Calculations on the tetragonal PuOF (100) surface [P4/nmm] (5.9 Å thick layer) with PBEsol (remark: doubtful) yield a work function of 2.37 eV.

With r²SCAN+rVV10+SOC, we obtain for the orthorhombic Ta5Mo (010) surface [Cmmm] (20.8 Å thick layer) a work function of 4.97 eV.

With HSE06, we obtain for the tetragonal ScNbSi (100) surface [I4/mmm] (3.8 Å thick layer) a work function of 3.40 eV.

With BLYP, we obtain for the orthorhombic LaNi2Zn5 (010) surface [Immm] (3.6 Å thick layer) a work function of 2.51 eV.

Calculations on the cubic Ir2ZnAl (110) surface [Fm-3m] (8.5 Å thick layer) with HSE06 yield a work function of 4.85 eV.

With PBEsol, we obtain for the tetragonal ScGeTe (100) surface [P4/nmm] (9.6 Å thick layer) a work function of 4.39 eV.

Calculations on the tetragonal Ir2Rh (001) surface [I41/amd] (11.4 Å thick layer) with PBEsol yield a work function of 5.43 eV.

With r2SCAN, we obtain for the orthorhombic Ta5Au (100) surface [Cmmm] (5.1 Å thick layer) a work function of 4.00 eV.

With HSE06, we obtain for the (10-10) surface of LuRhSn [P-62m] (13.0 Å film) a work function of 3.90 eV.

With r2SCAN, we obtain for the cubic ordered Mg0.5Zn0.5Sc (110) surface [Fm-3m] (7.3 Å thick layer) a work function of 4.00 eV.

With PBEsol, we obtain for the tetragonal YPt5Al2 (100) surface [I4/mmm] (10.2 Å thick layer) a work function of 4.58 eV.

With HISS, we obtain for a (001) film of HfVO4 (t_film ≈ 10 Å, surface ∥ parent {110}_tet, S replacing the outermost O) (remark: doubtful: this k-mesh is coarse for a metal) a work function of 7.34 eV.

Calculations on a (0001) film of Cu3Sn (about 8 Å thick, with In for the outermost Sn) with r2SCAN yield a work function of 4.60 eV.

With PBEsol, we obtain for the tetragonal Zr4PtSi (101) surface [P4/mcc] (4.2 Å thick layer) a work function of 3.80 eV.

With LDA, we obtain for the tetragonal CoSn2 (100) surface [I4/mcm] (6.3 Å thick layer) a work function of 4.37 eV.

With HSE06, we obtain for a sheet of AgSeO3 a work function of 6.10 eV.

Calculations on the rhombohedral Rh3Al4 (10-11) surface [R-3m] (10.7 Å thick layer) with LDA yield a work function of 4.39 eV.

Calculations on the monoclinic Y6BiSe5 (010) surface [C2/m] (6.1 Å thick layer) with LDA yield a work function of 3.11 eV.

With MS1, we obtain for a (001) film of PtCu2 (about 11 Å thick, with Fe for the outermost Cu) a work function of 4.94 eV.

Calculations on the tetragonal ScZrAl (110) surface [I4mm] (11.1 Å thick layer) with HSE06 yield a work function of 3.62 eV.

With r2SCAN, we obtain for the tetragonal MnCo4 (110) surface [I4/m] (3.9 Å thick layer) a work function of 4.70 eV.

With HSEsol, we obtain for the tetragonal Mg2ScZn (110) surface [P4mm] (13.3 Å thick layer) a work function of 3.59 eV.

Calculations on the (110) surface of Pt5Cu [P4/mmm] (5.8 Å film) with HSE06 yield a work function of 5.54 eV.

Calculations on the tetragonal Ti2RuAu (110) surface [P4/mmm] (4.3 Å thick layer) with PBEsol yield a work function of 4.26 eV.

Calculations on the tetragonal ZrTiGe (001) surface [I4/mmm] (14.8 Å thick layer) with HSE06 yield a work function of 3.27 eV.

Calculations on the (100) surface of Fe2Al [I4/mmm] (7.2 Å film) with HSE06 yield a work function of 3.58 eV.

With PBEsol, we obtain for the tetragonal V5Si3 (101) surface (6.3 Å thick layer) a work function of 4.20 eV.

With r²SCAN+rVV10, we obtain for the tetragonal Ti3MoCo2 (101) surface [P4/mmm] (5.7 Å thick layer) a work function of 4.15 eV.

Calculations on a sheet of HfTaS2TeSe with r²SCAN+rVV10 yield a work function of 4.89 eV.

Calculations on the monoclinic Ta2W4Mo (010) surface [Cm] (6.7 Å thick layer) with r²SCAN+SOC yield a work function of 4.81 eV.

With PBEsol, we obtain for the trigonal Pt3Pd2Zn4 (10-10) surface [P-3m1] (11.1 Å thick layer) a work function of 4.92 eV.

With BEEF-vdW, we obtain for the tetragonal Ti4TaRu3Al2 (110) surface [P4mm] (4.3 Å thick layer) a work function of 4.41 eV.